a search for surface states (r2SCAN) run on Dy₄Sn₃O₁₂ in P1̄ (remark: 4f levels left out) finished: surface band gap (semilocal DFT) = 2.90 eV